Calculated properties

## m-Hf0.25Zr0.75O2 (space group P21/c) with uncompensated oxygen vacancies at 4.69% of oxygen sites, stress-free, one quasi-random Zr24Hf8O61 cell
GGA-PBEsol results
remark: not checked against measurements
mean static permittivity (at fixed strain): 20.6
mean optical permittivity: 6.26
lowest principal static permittivity (at fixed strain): 16.4
middle principal static permittivity (at fixed strain): 21.7
highest principal static permittivity (at fixed strain): 23.8

## m-Hf0.75Zr0.25O2 (space group P21/c) with uncompensated oxygen vacancies at 3.12% of oxygen sites, stress-free, one quasi-random Hf24Zr8O62 cell
DFT-LDA results
remark: not checked against measurements
mean static permittivity (at fixed strain): 18.3
mean optical permittivity: 5.57
lowest principal static permittivity (at fixed strain): 15.0
middle principal static permittivity (at fixed strain): 18.8
highest principal static permittivity (at fixed strain): 21.2